DFT results

Within optB88-vdW//rev-vdW-DF2, the splitting of surface-bound (CH3)3CNH2 into surface-bound CH3C(CH2)(CH3)NH2 and H on the ruthenium (0001) surface already carrying 1.9 cyclopentadienyl ligands per square nanometer (slab cell with a surface area of 1.59 nm²) (remark: the same calculation in rev-vdW-DF2 missed its lab check on clean surfaces' barriers) is found to have an activation barrier from the adsorbed reactant of 0.78 eV. the reaction Me-amd* → CH3CNCH3* + CH3N* on Al-terminated Ni2Al3(10-11) (Me-amd: N,N'-dimethylacetamidinate) was studied in optB88-vdW//rev-vdW-DF2 (remark: the same calculation in rev-vdW-DF2 missed its lab check), where its activation barrier from the adsorbed reactant equals 0.51 eV. Within r2SCAN+rVV10//rev-vdW-DF2, surface decomposition of Co(NO)* to Co* + NO* on the mixed Co/Si termination of CoSi2(110) (remark: the same calculation in rev-vdW-DF2 missed its lab check) is found to have an activation barrier from the adsorbed reactant of 0.44 eV. Within optB88-vdW//rev-vdW-DF2, the reaction Ru(Me-amd)2(CO)2* → Ru(CH3NC(CH3)NCH2)(Me-amd)(CO)2* + H* on Ru/Si-terminated CsCl-type RuSi(110) (Me-amd: N,N'-dimethylacetamidinate) (remark: the same calculation in rev-vdW-DF2 missed its lab check; the barrier may be too low, as DFT didn't follow the whole path) is found to have an activation barrier from the adsorbed reactant of 1.05 eV and an energy of the transition state relative to the gas-phase reactant of -0.33 eV. Within r2SCAN+rVV10//rev-vdW-DF2, the elementary step SiHF* + * → SiH* + F* on Pt(111) (remark: the same calculation in rev-vdW-DF2 missed its lab check; the saddle has no imaginary mode on a rigid slab) is found to have an activation barrier from the adsorbed reactant of 1.67 eV. the reaction Pt(CH3)3(Cp)* → Pt(CH3)3* + (Cp)* on Si-terminated PtSi(011) (axes b < a < c) precovered with 2.5 H per nm² (slab cell with a surface area of 1.58 nm²) was studied in optB88-vdW//rev-vdW-DF2 (remark: the same calculation in rev-vdW-DF2 missed its lab check on clean surfaces' barriers; the path may rise further; only an estimate, as no saddle converged), where its activation barrier from the adsorbed reactant equals 0.31 eV. Within rev-vdW-DF2, the reaction Rh(EtCp)(cod)* → Rh(cyclo[CH2CH2CHCHCH2CHCHCH])(EtCp)* + H* on Rh(211) precovered with 1.1 (EtCp) per nm² (1.78 nm² cell, cod: 1,5-cyclooctadiene) (remark: this method missed its lab check on clean surfaces' barriers; an adsorbate's ring lies on the surface, and has nearly left its metal) is found to have an activation barrier from the adsorbed reactant of 0.80 eV. the elementary step HCOOH* → HCO* + OH* over Ir(111) at a (Cp) precoverage of 1.9 per nm² (slab cell with a surface area of 1.61 nm²) was studied in r2SCAN+rVV10//rev-vdW-DF2 (remark: the same calculation in rev-vdW-DF2 missed its lab check on clean surfaces' barriers; the layer has a lower arrangement that the search missed), where its activation barrier from the adsorbed reactant equals 0.22 eV and its reverse activation barrier from the separately adsorbed products equals 0.34 eV. Within RPBE//rev-vdW-DF2, the elementary step N2H4* → NH2NH* + H* on CO-covered Mo(321) with 9.0 preadsorbed CO per nm² (slab cell with a surface area of 1.11 nm²) (remark: the layer rearranges into a lower form than its reference; the layer has a lower arrangement that the search missed; counts from the reactant's rearranged layer; the search may have missed a lower arrangement of the layer) is found to have an activation barrier from the adsorbed reactant of 1.31 eV. Within rev-vdW-DF2, the surface reaction CH3OH(a) → CH3O(a) + H(a) on the Si termination of HfSi(210) (unit cell axes b < c < a) (remark: this method missed its lab check) is found to have an activation barrier from the adsorbed reactant of 0.54 eV and an energy of the transition state relative to the gas-phase reactant of -0.62 eV. the reaction AlClF* → AlCl* + F* on Al-terminated D023-ZrAl3(110) was studied in optB88-vdW//rev-vdW-DF2 (remark: the same calculation in rev-vdW-DF2 missed its lab check), where its activation barrier from the adsorbed reactant equals 0.54 eV. the reaction HfHCpCl2* → HfCpCl2* + H* on Hf/N-terminated HfN(100) was studied in optB88-vdW//rev-vdW-DF2 (remark: the same calculation in rev-vdW-DF2 missed its lab check), where its activation barrier from the adsorbed reactant equals 1.02 eV. the reaction Al(CH3)3* → Al(CH3)2* + CH3* on Al/Ni-terminated NiAl(110) precovered with 3.2 PF3 per nm² (0.94 nm² cell) was studied in rev-vdW-DF2 (remark: this method missed its lab check on clean surfaces' barriers; it may split as it lands), where its activation barrier from the adsorbed reactant equals 0.08 eV. Within r2SCAN+rVV10//rev-vdW-DF2, RuF5* → RuF4* + F* on RuAl(100), Al-terminated, 2.8 CH3CH(CH2)CH3 nm⁻² precoverage (slab cell with a surface area of 1.07 nm²) (remark: the same calculation in rev-vdW-DF2 missed its lab check on clean surfaces' barriers; it may split as it lands) is found to have an activation barrier from the adsorbed reactant of 0.82 eV. Within optB88-vdW//rev-vdW-DF2, the reaction AlCl3* → AlCl2* + Cl* on Al/Ir-terminated IrAl(110) precovered with 2.9 PF3 per nm² (1.02 nm² cell) (remark: the same calculation in rev-vdW-DF2 missed its lab check on clean surfaces' barriers) is found to have an activation barrier from the adsorbed reactant of 0.38 eV and an energy of the transition state relative to the gas-phase reactant of -1.78 eV. the elementary step CCCC(CF)O* → CCCC(C)O* + F* on the Al/Cu-terminated η2-CuAl(001) surface, with cell axes ordered b < c < a was studied in rev-vdW-DF2 (remark: this method missed its lab check; the surface itself rearranges), where its activation barrier from the adsorbed reactant equals 0.39 eV.